DFT results

Crystal & Symmetry & Case & Theory & Remark & Result \\
\hline
NiSi$_{2}$ (nickel disilicide) & - & A step (close-packed, with a square microfacet) on the (111) surface, fluorite phase, stoichiometric step one trilayer high, modelled on the unreconstructed (112) vicinal surface with 8.8 Å wide terraces capped by a full Si–Ni–Si trilayer, edge termination favoured by PBEsol at midpoint chemical potentials, minimum coordination 5 at Si & r²SCAN+rVV10 on rescaled PBEsol geometries & this method missed its lab check & formation energy per step-edge period 787 meV; ledge energy per unit length 207.1 meV/Å \\
Al3Sc & - & A step (close-packed, with a square microfacet) on the (111) surface, L12 structure, unreconstructed, one layer high, from the vicinal (223) surface with terraces 11.6 Å wide, second lowest-energy edge termination in PBEsol at midway chemical potentials, whose least coordinated atom is Al with 7 neighbours, with 0.33 fewer Sc atoms per period than the crystal and its terraces would have & RPBE on rescaled PBEsol geometries & the same calculation in r2SCAN+rVV10 missed its lab check & formation energy per step period at the center of the chemical potential range bounded by the pure elements 751 meV; formation energy per unit length of step edge (chemical potentials centered between the pure-element bounds) 128.4 meV/Å; aluminum-rich step-edge formation energy per repeat (μ_Al at its pure-element value) 462 meV; scandium-rich step-edge formation energy per repeat (μ_Sc at its pure-element value) 1041 meV \\
MoSi$_{2}$ (molybdenum disilicide) & - & step along [1-11] on the (110) surface, C11b structure, unreconstructed, one layer high, from the vicinal (2 1 -1) surface with terraces 5.9 Å wide, second lowest-energy edge termination in PBEsol at midway chemical potentials, whose least coordinated atom is Si with 5 neighbours, with 1 more Si atom per period than the crystal and its terraces would have & r²SCAN+rVV10 on rescaled PBEsol geometries & this method missed its lab check & formation energy per step period at the center of the chemical potential range bounded by the pure elements 933 meV; formation energy per unit length of step edge (chemical potentials centered between the pure-element bounds) 206.8 meV/Å; molybdenum-rich step-edge formation energy per repeat (μ_Mo at its pure-element value) 1301 meV; silicon-rich step-edge formation energy per repeat (μ_Si at its pure-element value) 566 meV \\
CoSi$_{2}$ (cobalt disilicide) & - & open step along [11-2] on the (111) surface, C1 (fluorite) structure, non-reconstructed stepped (375) surface, whole Si-Co-Si sandwich outermost, stoichiometric one-layer steps between 9.4 Å terraces, energetically second most favourable edge in PBEsol halfway between the chemical potential limits, edge coordination down to 5 at Si & DFT (PBEsol) & the same calculation in r2SCAN+rVV10 missed its lab check & formation energy per step-edge period 1837 meV; ledge energy per unit length 282.2 meV/Å \\
cubic NiAl (nickel monoaluminide) & Pm$\bar{3}$m, #221 & step along [011] on the Al-ended (100) surface, unreconstructed single-layer step, from vicinal (5 $\bar{1}$ 1) with terrace width 10.1 Å, most stable edge termination in PBEsol at midpoint chemical potentials, its lowest-coordinated atom being 7-fold coordinated Al, deficient by 1 Al per period relative to the bulk and terraces & DFT (PBEsol) & the same calculation in r2SCAN+rVV10 missed its lab check & formation energy per step period at the center of the chemical potential range bounded by the pure elements 382 meV; formation energy per unit length of step edge (chemical potentials centered between the pure-element bounds) 94.3 meV/Å; nickel-rich step-edge formation energy per repeat (μ_Ni at its pure-element value) -298 meV; aluminum-rich step-edge formation energy per repeat (μ_Al at its pure-element value) 1061 meV \\
cubic Cu (copper) & Fm$\bar{3}$m, #225 & step along [001] on the (110) surface, obtained from the unreconstructed stepped (210) surface with single-layer steps and 3.8 Å terraces & LDA on rescaled PBEsol geometries & the same calculation in r2SCAN+rVV10 missed its lab check & formation energy per step-edge period 177 meV; ledge energy per unit length 50.1 meV/Å \\
cubic TiN (titanium nitride) & Fm$\bar{3}$m, #225 & step along [010] on the (100) surface, obtained from the unreconstructed stepped (601) surface with single-layer steps and 12.6 Å terraces & RPBE on rescaled PBEsol geometries & the same calculation in r2SCAN+rVV10 missed its lab check & formation energy per step-edge period 777 meV; ledge energy per unit length 181.6 meV/Å \\
hexagonal Ru (ruthenium) & P6$_{3}$/mmc, #194 & step along [1-210] (that of faces tilted towards (10-10)) on the (10-11) surface, (40$\bar{4}$3) vicinal slab, no reconstruction, step height 1 layer, terrace width 18.2 Å, short first interlayer spacing on the terrace, lowest-energy step-edge termination (PBEsol), minimum coordination number 8 at Ru & r²SCAN+rVV10 on rescaled PBEsol geometries & this method missed its lab check; depends on the convention for the terraces' area, here their perpendicular projection & formation energy per step-edge period 307 meV; ledge energy per unit length 113.7 meV/Å \\